DFT results

compound	space group	system	method	remark	result
InGeGaTe3	I4mm	(100) plane strained biaxially by -1%	GGA-PBEsol	without LO-TO splitting	highest Γ-point phonon frequency 133 cm^-1
Pb3GeSi6	R3m	fixed Sn3GeSi6 cell	GGA-PBEsol	-	lowest optical phonon frequency at Γ (imaginary shown as negative) 24.01 cm^-1